Computed values

Crystal & Symmetry & System & Method & Remark & Result \\
\hline
HfO₈TiZr₂ & P-42m & -1% equibiaxial strain in (100) & DFT-HSE06 & - & theoretical Eg 5.13 eV \\
AuSn2Sb & R-3m & +1% biaxial strain in the (0001) plane & DFT-PBEsol & without LO-TO splitting & highest optical phonon frequency at Γ 120 cm^-1 \\
half-Heusler BiErPt & - & same cell size and shape as ErPtSb & HSE12 & doubtful: the run may have ended in a false, metastable or unconverged electronic or spin state & theoretical Eg 0.00 eV \\
CsRbLi3Br5 & Cm & - & PET-OMat-S+D3(BJ) (machine-learned potential) & - & Voigt–Reuss–Hill shear modulus 9.95 GPa; aggregate Young's modulus Y (VRH) 25.18 GPa; Voigt-Reuss-Hill Poisson ratio ν_VRH 0.265; longitudinal sound speed in the polycrystalline material 2.926 km s⁻¹; speed of sound (shear waves, polycrystal) 1.654 km s⁻¹; Debye temperature from elastic constants 177.9 K \\
SSeSn₃Te₃Zn₂ & Cm & - & DFT-r2SCAN & - & harmonic average of the effective mass of holes over crystal directions 0.392 m_0 \\
BeZn4Se2Te3 & Cm & - & DFT-r2SCAN & - & frequency of the lowest Γ-point optical mode (negative values denote imaginary frequencies) 49.24 cm^-1; mean clamped-ion dielectric constant 7.174; static refractive index n(0) averaged over directions 2.678 \\
Co₆NbTa & Fm-3m & - & r2SCAN+rVV10 & - & atomic volume 11.6 Å³/atom \\
sodium orthovanadate (Na₃VO₄) & P-43m & - & DSH & - & theoretical lowest direct bandgap 8.264 eV \\